Formula	Case	Functional	Remark	Result
clean Mo(110)	S atom (bonded to C, and to 2 Mo of the surface) of intact adsorbed COS, coverage 0.89 per nm²	PBEsol ΔSCF on r²SCAN+rVV10 geometries	its lab check passed, but had no case like this; partly dissociated, with a bond stretched by over 18%; at best metastable, as a reacted form is lower	S 2p3/2 core-level binding energy relative to E_F (calibrated against one experimental peak) 162.08 eV
bare C54-TiSi2(001)	S atom (bonded to C, and to Si and Ti of the surface) of intact adsorbed COS, coverage 0.64 per nm²	RPBE ΔSCF on r²SCAN+rVV10 geometries	its lab check passed, but had no case like this; the thin slab distorts; the surface is metastable, as it has a lower form; partly dissociated, with a bond stretched by over 18%	S 2p3/2 core-level binding energy relative to E_F (calibrated against one experimental peak) 162.24 eV
bare anatase TiO2(101)	S atom (bonded to H and C, and to Ti of the surface) of intact adsorbed EtSH, coverage 0.86 per nm²	HSE06 ΔSCF on r²SCAN+rVV10 geometries	its lab check passed, but had no case like this	S 2p3/2 core-level binding energy (CLBE, from the surface's pre-adsorption vacuum level, aligned to one measured peak) 169.06 eV
amorphous HfO₂ surface at a coverage of 6.7 F atoms per nm²	S atom (bonded to H and C, and to Hf of the surface) of intact adsorbed EtSH, coverage 0.84 per nm²	PBEsol ΔSCF on r²SCAN+rVV10 geometries	its lab check passed, but had no case like this; one small patch, and a learned potential made the glass; the surface is metastable, as it has a lower form	S 2p3/2 core-level binding energy (CLBE, from the surface's pre-adsorption vacuum level, aligned to one measured peak) 169.59 eV